Calculated properties

HSE06 hybrid DFT predicts that Zr₂Hf₄CN₅ (space group C2/m, no. 12) has a density of states N(E) averaged over approximately EF ± 0.4 eV of 0.245 states/eV per atom.